Calculated properties

Compound	System	Theory	Remark	Quadrupolar coupling C_Q(²H) [MHz]	EFG asymmetry parameter η
amorphous InGaZnO<sub>4</sub> quenched at 3 K/ps	H atom (of a hydroxyl; nearest O at 0.969 and 2.21 Å; its O has Zn at 2.02 Å (which has 4 O), In at 2.15 Å (6 O), In at 2.46 Å (6 O)) at interstitial H (charge +1; as a hydroxyl; nearest metals Zn at 2.4 Å, In at 2.6 Å, In at 2.7 Å, In at 2.8 Å and In at 2.8 Å)	DFT-r2SCAN	such values missed their lab check, which had only other elements; a learned potential made the glass	0.289	0.04